the reaction Si2H6* → 2 SiH3* on Mo(110) precovered with 3.6 Br per nm² (1.12 nm² cell) was studied in harmonic transition-state theory on RPBE//rev-vdW-DF2 (remark: an adsorbed state may be short-lived; only an estimate, as no saddle converged; further bonds break past the saddle), where its 300 °C reverse rate constant per site at unit coverages, log10(k/s⁻¹) equals -6.0.